Calculated properties

compound  functional  remark  energy of reaction with all species adsorbed separately [eV]
loss of one H atom from adsorbed CH2CHCHCH2O to the Ru(0001) surface, leaving CH2CHCHCHO* and H*  rev-vdW-DF2  not checked against measurements  -0.45
loss of one Br atom from adsorbed BH2Br to the W(110) surface, leaving BH2* and Br*  rev-vdW-DF2  not checked against measurements  -0.94